First-principles data

| formula | symmetry | method | remark | magnetic moment [μB per atom] |
|---|---|---|---|---|
| tetragonal CeC2 | I4/mmm | r2SCAN+D4 | in its own antiferromagnetic order | 0.00 |